* Zr(CH3CH(CH2)CH3)I3 adsorbed on Al-terminated D023-ZrAl3(110): rev-vdW-DF2 length of the longest C-C bond within the adsorbed species 1.55 Å, longest Zr-I bond length in the adsorbate 3.02 Å
* Co(iPr-dad)2 adsorbed on Si-terminated CoSi2(111) precovered with 6.1 H per nm², 1.49 nm² cell, iPr-dad: 1,4-diisopropyl-1,4-diazabutadiene: rev-vdW-DF2 length of the longest C-C bond within the adsorbed species 1.53 Å, longest Co-N bond length in the adsorbate 1.91 Å, longest C-N bond length in the adsorbate 1.47 Å